Computed values

## TlI (I4/mmm), neutral Tl interstitial, under +1% of biaxial strain in the (001) plane, 32-atom cell, I-rich
GGA-PBEsol results
remark: doubtful: it includes the strain energy of another functional's geometry
defect formation enthalpy ΔH_f: 2.39 eV

## orthorhombic tridymite (SiO2) (C222_1), (110)-oriented surface, d_slab = 4.3 Å
WC results
specific surface energy: 0.72 J/m2
observed: SiO2 (phase not stated): mean surface energy 0.307 J/m² (silica)

## MgSnAs2 (R3m), carbon substitutional on arsenic (next to 3 Mg and 1 Sn), 1/14 substitution
GGA-PBEsol results
unit-cell parameter a: 4.202 Å
lattice parameter c: 20.70 Å
⟨d⟩ from the doped site to its 4 NNs: 2.085 Å
atomic volume change ΔΩ/Ω_0: -4.167 %

## AuCuAl4 (I422)
PBE+D3 results
electronic density of states near the Fermi level (within about 0.2 eV): 0.336 states/eV per atom